Within the study of doping limits (r²SCAN, against HSE06's band edges), SrCu$_{2}$SiS$_{4}$ (P3$_{1}$21, trigonal) is found to have a p-type pinning level E$_{pin}$ − E$_{VBM}$ of -0.09 eV and an n-type pinning energy below the CBM of 1.93 eV.

A helium interstitial defect ($\mathrm{He_{i}}$) in YNi$_{6}$Ga$_{4}$ (P$\bar{6}$m2, hexagonal) was studied in r2SCAN (remark: in a cell of 22 atoms), where its E$_{bind}$ (single He interstitial) equals -2.55 eV and its excess volume of the cell with one added He atom over the pristine cell equals 7.2 Å3.

Within r2SCAN, SrLa6Al2ThN6 (Amm2) is found to have an atomic volume of 21 Å³ per atom.

Within r²SCAN+rVV10, Li$_{3}$Mg$_{2}$Al$_{7}$Sb$_{4}$Te$_{8}$ (P1, triclinic) is found to have a magnetic moment per atom of 0.0 Bohr magnetons per atom.

Within derived from HSE06, and from the study of a defect (r²SCAN+rVV10, against HSE06's band edges), substitutional gallium on the germanium site ($\mathrm{Ga_{Ge}}$) in Sc$_{6}$Ge$_{7}$Br$_{14}$Cl$_{18}$ (P1, triclinic) is found to have a depth of the dopant acceptor level from the nearest band edge of 1.51 eV.

Within r²SCAN+U, PX-phase PbTiO$_{3}$ is found to have a modulus of elasticity in shear of 41 GPa and a tensile modulus of 103 GPa. When PbTiO3 (P4mm) is measured, the Young's modulus is 81 GPa (298 K).

Within r²SCAN+rVV10, ordered TaGa$_{2.5}$Al$_{0.5}$ (P2$_{1}$, monoclinic) is found to have a mass per unit volume of 9.93 g/cc, a decomposition energy ΔE$_{d}$ (compound minus competing phases) of 0 meV atom⁻¹, a cohesive energy of 4.71 eV per atom and a total DOS at the Fermi energy of 0.14 per eV per atom.

Within HSEsol, K$_{8}$Ba$_{8}$BiNb$_{7}$S$_{32}$ (Pm, monoclinic) is found to have a computed bandgap energy of 2.2 eV.

Sc$_{3}$V$_{15}$C$_{13}$ (P2/m, monoclinic) was studied in r2SCAN, where its atomic volume equals 11 Å³ per atom.

Cd$_{4}$Ta$_{2}$O$_{9}$ (P$\bar{3}$c1, trigonal) was studied in r2SCAN, where its mass per unit volume equals 8.09 g/cc, its decomposition energy ΔE$_{d}$ (compound minus competing phases) equals 81 meV atom⁻¹ and its cohesive energy equals 5.14 eV per atom.

The (01-1) surface of PbLa7GaAl7O24 (P1) was studied in r2SCAN, where its surface energy equals 1.5 J/m2.

Within HSE06, Al$_{2}$(CN$_{2}$)$_{3}$ (R$\bar{3}$c, rhombohedral) is found to have an atomic volume of 11 Å³ per atom.